DFT results

transition-state theory on rev-vdW-DF2//r2SCAN+rVV10 (no better than guessing on published processes) predicts that the initial uptake of bis(acetylacetonato)dicarbonylruthenium with no inhibitor on amorphous Si3N4 with NH2 and NH site densities of 4.3 and 4.3 nm⁻², respectively, vs. amorphous SiO2 with an OH site density of 4.1 nm⁻² (gas-phase precursor at a pressure of 10 Pa) (remark: this method missed its lab check on sticking probabilities; first steps on ideal surfaces, not a film's selectivity; one patch of a glass that a learned potential made; the slab has a lower form; this approach missed its lab check on selectivity; uptake on Si3N4 may be too low; uptake on SiO2 is rough) has a decadic logarithm of the uptake rate ratio r(Si3N4)/r(SiO2) at 250 °C of -1.0 and a decadic logarithm of the uptake rate ratio r(Si3N4)/r(SiO2) at 350 °C of -1.6.